First-principles data

sinoite (disilicon dinitride oxide), Bi replacing Si, charge -2, spin 1/2, about C1 symmetry, nucleus: Si with 1 O at 1.63 Å and 3 N at 1.64 to 1.79 Å, 2.95 Å from the atom with the most spin; PBEsol on HSE06 geometries (remark: this charge is never the stable one); net spin on the atom (in its Voronoi cell) 0.010 electrons
unmodified nickel (111), ordered monolayer of the phosphonic acid C12H24F3O3P (R-PO(OH)2 → RPO3H* + ½ H2, R = 12,12,12-trifluorododecyl), grafting density 3.85 molecules/nm², 1 per simulation cell; optB88-vdW on rev-vdW-DF2 geometries (remark: not checked against measurements; uncertain by about 0.2 μB); change in the ferromagnetic slab's spin moment on coating 0.2 μB per molecule
NH2 on (2×2)-reconstructed InP(100) with one H per surface P dimer, coverage 0.72 per nm², reacted: NH3 (with H from the surface, unbound); RPBE-D3//r²SCAN+rVV10 (remark: not checked against measurements; other products may be lower); reactive adsorption energy from the gas (negative if exothermic) -1.95 eV
amorphous-phase ZrO2, one triplet O2 molecule; PBE0-D3(BJ) on r²SCAN+rVV10 geometries (remark: not checked against measurements; a learned potential made the glass; the search can miss sites where the gas takes an electron or reacts; in some cells the gas is partly an ion, which semilocal DFT favours, or some of the gas's spin passes to the glass); solution energy at the lowest site (from the free gas, negative if bound, median over 5 cells) 1.08 eV
product complex of the gas-phase ligand exchange Ru(Me-amd)2(CO)2 + SiH2I2 → Ru(Me-amd)I(CO)2 + SiH2IN(C(CH3)(NCH3))(CH3), singlet; Me-amd: N,N'-dimethylacetamidinate; ωB97X-D3(BJ); Ru-N distance (bond that the reaction breaks) 4.40 Å; Ru-N Mayer bond order (bond that the reaction breaks) 0.00; Si-I distance (bond that the reaction breaks) 3.59 Å; Si-I Mayer bond order (bond that the reaction breaks) 0.07; Ru-I distance (bond that the reaction forms) 2.69 Å; Ru-I Mayer bond order (bond that the reaction forms) 0.80
reaction TaCp(CO)3* → Ta(CO)3* + (Cp)* on N-terminated ε-TaN(10-11); optB88-vdW//rev-vdW-DF2 (remark: this method puts whole depositions too far uphill); reaction energy (each species adsorbed separately) -0.21 eV
zirconium diboride (P6/mmm), Sn replacing B, Δμi ≤ 0 and vacancy E_f ≥ 0 as the only bounds on the rich limits, no limits from other compounds; optB86b-vdW on r²SCAN geometries (remark: not checked against measurements; may not be converged with the cell's size); solution energy (Zr-rich, Sn from bulk Sn) 5.26 eV; solution energy (B-rich, Sn from bulk Sn) 6.83 eV
zinc-blende gallium arsenide (F-43m), As–Cu complex (As_Ga–Cu_Ga), lowest formation energy configuration for each q; DD-r²SCAN; relaxation volume (charge 0) -1.7 Å³; slope of the formation energy with tensile biaxial strain in the (001) plane (charge 0) 9 meV/%; slope of the formation energy with tensile strain under uniaxial stress along [110] (charge 0, minimum over orientations) 4 meV/%; slope of the formation energy with tensile strain under uniaxial stress along [110] (charge 0, maximum over orientations) 4 meV/%
reaction AlH(CH3)2* → Al(CH3)2* + H* on Al-terminated γ-TiAl(110) precovered with 3.7 CH3CH(CH3)O per nm², slab cell with a surface area of 1.37 nm²; harmonic transition-state theory on optB88-vdW//rev-vdW-DF2 (remark: the same calculation in rev-vdW-DF2 missed its lab check on clean surfaces' barriers; an adsorbed state may be short-lived; the layer rearranges into a higher form than its reference, and a lower one may exist; the search may have missed a lower arrangement of the layer; the barrier may be far too high, as the top wasn't joined to the reactant; no saddle, as the path falls straight to the products; further bonds break past the saddle); log10 of the forward rate constant in s⁻¹ (200 °C) 5.6; log10 of the forward rate constant in s⁻¹ (300 °C) 6.8; log10 of the forward rate constant in s⁻¹ (400 °C) 7.7
cubic zinc telluride, P replacing Te, charge -1, Td symmetry, local vibrational mode: the 2nd highest of 2, mostly of atoms other than the defect's P; PBEsol at r²SCAN's lattice (remark: may lie within the host's longitudinal optical band); harmonic wavenumber (64-site cell, one k-point) 203 cm-1
wurtzite aluminum nitride, Ge–O complex (Ge_Al–O_N), charge +1, spin 1/2, about Cs symmetry, nucleus: Al with 4 N at 1.87 to 1.90 Å, 3.09 Å from the atom with the most spin, mean of 2 alike; PBEsol on HSE06 geometries (remark: this charge is never the stable one; the isotropic part lacks core polarization); isotropic ²⁷Al hyperfine coupling a 24.4 MHz; axial ²⁷Al hyperfine coupling b (A∥ = a + 2b) 1.57 MHz
free-standing (-111) slab of monoclinic (P21/c) HfO2 with 6 cation layers, Lu-doped in the first subsurface cation layer, 2 Lu on Hf sites and 1 oxygen vacancy per 44 Å², unpassivated; r²SCAN+rVV10 (remark: not checked against measurements; includes a move of the O vacancy to the surface); mean change on doping in the bond vectors of cation layer 1 (counted from the face near the dopants) 0.82 Å; mean change on doping in the bond vectors of cation layer 2 (counted from the face near the dopants) 0.37 Å; mean change on doping in the bond vectors of cation layer 3 (counted from the face near the dopants) 0.15 Å; mean change on doping in the bond vectors of cation layer 4 (counted from the face near the dopants) 0.08 Å; mean change on doping in the bond vectors of cation layer 5 (counted from the face near the dopants) 0.04 Å; mean change on doping in the bond vectors of cation layer 6 (counted from the face near the dopants) 0.03 Å